DFT results

- ZnLuCsTeSe2 (space group Cmcm): r²SCAN+rVV10 volume 31.8 Å³/atom
- IrDySi (space group Pnma): r2SCAN meta-GGA states at Fermi level with spin-orbit coupling 0.34 per eV per atom
- RhPdAgF6 (space group P4_2nm): r2SCAN meta-GGA hole mass (in the ab plane) 18 m_e, hole mass (along c) 13 m_e
- Ga5Zn2 (space group C2/c): r2SCAN meta-GGA unscreened plasma energy of free electrons 9.28 eV, least unscreened plasma energy over polarisations 7.93 eV, lowest plasmon 13.53 eV, plasmonic quality −ε1/ε2 at 633 nm 1.2, sunlight absorbed by an opaque piece 14 %, daylight through a 10 nm film 10 %